Ba2GaSbO6 (Fm-3m) (element: Sb) was studied in r2SCAN, harmonic, where its r2SCAN rms vibrational amplitude of Sb per Cartesian direction at 298 K equals 0.05 Å.

OsSbS (P21/c) (element: Sb) was studied in r2SCAN, harmonic, where its r2SCAN rms vibrational amplitude of Sb per Cartesian direction at 298 K equals 0.057 Å.